* monocation [Ce(H$_2$PO$_4$)$_2$(H$_2$O)$_6$]⁺ in water solution, square antiprismatic, doublet, ligand bound by 2 phosphoryl O, protonated at phosphoryl O ×4; ligand, in any protonation state: phosphate: B3LYP-D4/C-PCM with no outer waters minimum Ce–O(phosphoryl) bond distance 2.416 Å, longest bond length from Ce to the ligand's phosphoryl O 2.445 Å, shortest Ce–O(water) distance 2.581 Å, length of the longest cerium–water bond 2.616 Å